DFT results

double perovskite Ba2LiO6Re, holes / r²SCAN + SOC / absolute Seebeck coefficient S(T = 600 K) at doping level N = 1e+18 cm⁻³ 843 μV K⁻¹ / absolute Seebeck coefficient S(T = 600 K) at doping level N = 1e+19 cm⁻³ 645 μV K⁻¹ / absolute Seebeck coefficient S(T = 600 K) at doping level N = 1e+20 cm⁻³ 446 μV K⁻¹ / absolute Seebeck coefficient S(T = 600 K) at doping level N = 1e+21 cm⁻³ 248 μV K⁻¹
Sr3LaTa3O12 (R3m), electrons / r²SCAN + SOC / absolute Seebeck coefficient S(T = 600 K) at doping level N = 1e+18 cm⁻³ -697 μV K⁻¹ / absolute Seebeck coefficient S(T = 600 K) at doping level N = 1e+19 cm⁻³ -499 μV K⁻¹ / absolute Seebeck coefficient S(T = 600 K) at doping level N = 1e+20 cm⁻³ -306 μV K⁻¹ / absolute Seebeck coefficient S(T = 600 K) at doping level N = 1e+21 cm⁻³ -134 μV K⁻¹
kotoite-type cadmium orthoborate, electrons / r²SCAN + SOC / absolute Seebeck coefficient S(T = 600 K) at doping level N = 1e+18 cm⁻³ -458 μV K⁻¹ / absolute Seebeck coefficient S(T = 600 K) at doping level N = 1e+19 cm⁻³ -264 μV K⁻¹ / absolute Seebeck coefficient S(T = 600 K) at doping level N = 1e+20 cm⁻³ -100 μV K⁻¹
arsenopyrite-type rhodium diantimonide, electrons / HSE06 + SOC / absolute Seebeck coefficient S(T = 600 K) at doping level N = 1e+18 cm⁻³ 16 μV K⁻¹ / absolute Seebeck coefficient S(T = 600 K) at doping level N = 1e+19 cm⁻³ -101 μV K⁻¹ / absolute Seebeck coefficient S(T = 600 K) at doping level N = 1e+20 cm⁻³ -236 μV K⁻¹ / absolute Seebeck coefficient S(T = 600 K) at doping level N = 1e+21 cm⁻³ -109 μV K⁻¹
LiBeBO3 (P-1), electrons / r²SCAN + SOC / absolute Seebeck coefficient S(T = 600 K) at doping level N = 1e+18 cm⁻³ -534 μV K⁻¹ / absolute Seebeck coefficient S(T = 600 K) at doping level N = 1e+19 cm⁻³ -337 μV K⁻¹ / absolute Seebeck coefficient S(T = 600 K) at doping level N = 1e+20 cm⁻³ -158 μV K⁻¹ / absolute Seebeck coefficient S(T = 600 K) at doping level N = 1e+21 cm⁻³ -68 μV K⁻¹
Ba2O3Pt (Immm, orthorhombic), electrons / HSE06 + SOC / absolute Seebeck coefficient S(T = 600 K) at doping level N = 1e+18 cm⁻³ -672 μV K⁻¹ / absolute Seebeck coefficient S(T = 600 K) at doping level N = 1e+19 cm⁻³ -474 μV K⁻¹ / absolute Seebeck coefficient S(T = 600 K) at doping level N = 1e+20 cm⁻³ -279 μV K⁻¹ / absolute Seebeck coefficient S(T = 600 K) at doping level N = 1e+21 cm⁻³ -100 μV K⁻¹
As3O9Sc (Cc, monoclinic), electrons / HSE06 + SOC / absolute Seebeck coefficient S(T = 600 K) at doping level N = 1e+18 cm⁻³ -520 μV K⁻¹ / absolute Seebeck coefficient S(T = 600 K) at doping level N = 1e+19 cm⁻³ -324 μV K⁻¹ / absolute Seebeck coefficient S(T = 600 K) at doping level N = 1e+20 cm⁻³ -145 μV K⁻¹ / absolute Seebeck coefficient S(T = 600 K) at doping level N = 1e+21 cm⁻³ -29 μV K⁻¹
beta-mercury(II) sulfide, holes / r²SCAN + SOC (remark: The undoped crystal's own electrons and holes change the coefficient by 10 μV/K or more up to 10¹⁹ per cm³ at 300 K, up to 10²⁰ at 600 K and up to 10²⁰ at 900 K, and the second set's often at heavier doping and lower temperature too. Those values, of which some even have their sign reversed, hang on the gap, and on giving electrons and holes the same relaxation time. r2SCAN usually makes a gap too narrow. HSE06 gives these bands a gap of 0.37 eV) / absolute Seebeck coefficient S(T = 600 K) at doping level N = 1e+18 cm⁻³ -43 μV K⁻¹ / absolute Seebeck coefficient S(T = 600 K) at doping level N = 1e+19 cm⁻³ 25 μV K⁻¹ / absolute Seebeck coefficient S(T = 600 K) at doping level N = 1e+20 cm⁻³ 223 μV K⁻¹ / absolute Seebeck coefficient S(T = 600 K) at doping level N = 1e+21 cm⁻³ 99 μV K⁻¹